[HSE06] tetragonal TlAgGeSe4 (I-4), cell parameters taken from AgInGeSe4: calculated band gap = 1.15 eV
[HSE06] Cu2HgGeSTe2Se (Cm) (remark: without LO-TO splitting): highest zone-center phonon = 342 cm-1